Simulation summary

Compound  Symmetry  Case  Theory  ΔE_f [eV/atom]  experiment
Ba10 In12 O1 Se9  Cm  -  r²SCAN+rVV10  -1.42  -
Ba1 La1 O3 Os1 Sc1 Si1  P4/nmm  -  r2SCAN  -2.59  -
silver vanadium oxide AgV2O6  Pbcn  -  r²SCAN+U  -1.81  -
ScRh2Sn intermetallic  I4/mmm  -  r2SCAN  -0.94  -
potassium sodium barium oxide KNaBaO2  P2_1/m  -  r²SCAN+rVV10  -1.88  -
Ir1 Mg31 O72 Ti1 V15  P3  -  r2SCAN  -2.76  -
Al1 B12 C6 N10  Pmm2  -  r2SCAN  -0.88  -
NiCu2Sn3 intermetallic  P6_3/mmc  -  r2SCAN  -0.07  -
Sc15Pd4Al5 intermetallic  R3m  -  r2SCAN  -0.53  -
Pd2 Sb1 Te3  Cm  -  r²SCAN+rVV10  -0.34  -
magnesium molybdenum nitride MgMoN2  P-6m2  -  r2SCAN  -1.04  -
MgRh2Ga intermetallic  P4/mmm  -  r2SCAN  -0.71  -
lanthanum zinc oxide La2Zn2O5  Ima2  -  r2SCAN  -2.72  -
Cs1 Ga1 O6 Rh1 Ru1  C222_1  -  r²SCAN+rVV10  -1.45  -
vanadium nickel boride VNiB  Cmcm  -  r2SCAN  -0.58  -
barium beryllium oxide BaBeO2  Fmmm  -  r2SCAN  -2.79  -
Hf3MnHg2  P4/nmm  -  r2SCAN  -0.10  -
lithium niobium oxide Li6Nb7O14  P6_3/m  -  SCAN  -2.64  -
indium aluminum antimonide InAl2Sb3  Imm2  -  r²SCAN+rVV10  -0.22  -
Hg24 Mg7 Mo1 N1 Se31  R3m  -  r²SCAN+rVV10  -0.44  -
scandium tantalum sulfide Sc2TaS6  P-31m  -  r²SCAN+D4  -1.55  -
SrCa2Ni3Ir3  P2  -  r2SCAN  -0.33  -
Cl34 Gd3 La9 O1  Pm  -  r2SCAN  -2.77  -
thallium silver vanadium fluoride TlAg8V7F48  P2_1/m  -  r2SCAN  -2.42  -
AlB2-type magnesium diboride  P6/mmm  -  r²SCAN+rVV10  -0.19  formation enthalpy -13.3 kcal/mol (298 K)
hafnium nitride Hf7N8  R-3m  no spin  r²SCAN+rVV10  -1.90  -
nickel germanide Ni7Ge3  C2/m  -  r2SCAN  -0.22  -
Si9P4S12  I-43m  -  r2SCAN  -0.59  -
Cl1 Cs1 O4 Pb1 Si2  P-3m1  -  r2SCAN  -2.38  -
In7Ga5S18  Cm  -  r²SCAN+rVV10  -0.79  -
InGaS2  R3m  -  r²SCAN+rVV10  -0.70  -
Ge1 Mg7 Na1 O32 V15  P1  -  r²SCAN+U  -2.63  -